formula & symmetry & case & functional & remark & result \\
\hline
α-aluminium oxide & - & Ta substitutional on Al, total magnetic moment 3 μB for q = -1 and 2 μB for q = -2 & HSE06 & one vibration describes it poorly; such values missed their lab check & Huang Rhys factor (charge -1, from the geometry of charge -2) 49; effective phonon energy (charge -1, along the -1/-2 configuration coordinate) 45 meV; effective phonon energy (charge -2, along the -1/-2 configuration coordinate) 49 meV; emission width at 0 K (hole capture at charge -2) 0.59 eV \\
hafnium zirconate & Pc & N interstitial, total spin moment of 0 μB in the +5 charge state and 1 μB in the +4 charge state, with a metastable structure in the +4 charge state & HSE06 & one charge is never the lowest (negative U); an unsure charge correction; one vibration describes it poorly; a lower structure may be missing; such values missed their lab check & Huang Rhys factor (charge +5, from the geometry of charge +4) 28; effective phonon energy (charge +5, along the +5/+4 configuration coordinate) 57 meV; Huang Rhys factor (charge +4, from the geometry of charge +5) 110; effective phonon energy (charge +4, along the +5/+4 configuration coordinate) 37 meV \\
alpha-quartz SiO2 & P3221 & N on O's site next to interstitial Li, net spin 1 μB at charge -1 and 0 μB at charge -2, in a metastable form at charge -1 & DD-r2SCAN & one charge is never the lowest (negative U); the pair isn't bound at some charges; one vibration describes it poorly; such values missed their lab check & Huang Rhys factor (charge -1, from the geometry of charge -2) 35; effective phonon energy (charge -1, along the -1/-2 configuration coordinate) 61 meV; Huang Rhys factor (charge -2, from the geometry of charge -1) 69; effective phonon energy (charge -2, along the -1/-2 configuration coordinate) 37 meV; emission width at 0 K (hole capture at charge -2) 0.61 eV \\